DFT results

According to LAK on r2SCAN geometries, ZnO (P63mc) with Si on 2.78% of the Zn sites (1.2×10²¹ cm⁻³) (periodic array of neutral dopants, at the undoped r2SCAN lattice, no spin-orbit coupling) (remark: not checked against measurements) has an impurity scattering potential for electrons (rms matrix element times cell volume) at q = 0.60 Å⁻¹ and 1.05 eV from the conduction band edge of 35 eV Å³.
According to ωB97M-V//ωB97X-D3(BJ), gaseous Nb(SiH3)Cl4 (name: tetrachloro(silyl)niobium) has a proportion of Nb 4d character in the extra electron's orbital in the optimised anion structure of 73 %, a proportion of Cl 3p character in the extra electron's orbital in the optimised anion structure of 21 %, an excess-electron MO fraction outside the free atoms' occupied AO shells (optimized anion) of 5 % and a root-mean-square radius of the excess electron's orbital at the optimized anion geometry of 1.6 Å.
At the HSE06 on r2SCAN geometries level, an O atom (bonded to 4 In at 2.13 to 2.28 Å) (the higher in coupling of 2 such) in amorphous In-Ga-Zn oxide (In:Ga:Zn = 4:1:1) (defect-free, quenched sample 2) (remark: such values missed their lab check; a learned potential made the glass) shows a ¹⁷O quadrupole coupling C_Q (eQV_zz/h) of 1.53 MHz.
According to r2SCAN on HSE06 geometries, the point defect $\mathrm{Mg_{Si}}$ in β-Si$_3$N$_4$ (charge 0, spin 1, about Cs symmetry, nucleus: Si with 4 N at 1.72 to 1.73 Å, 4.12 Å from the atom with the most spin, mean of 3 alike) has a site spin magnetisation (Voronoi-cell integration) of -0.002 electrons.